Simulation summary

BaMgSiO4 (P63); DFT-r2SCAN; second-order elastic constant C11: 128 GPa; second-order elastic constant C12: 65.5 GPa; second-order elastic constant C13: 48.8 GPa; second-order elastic constant C33: 123 GPa; second-order elastic constant C44: 38.1 GPa
Sr2PtSbO6 (C2/m); DFT-r2SCAN; second-order elastic constant C46: 5.4 GPa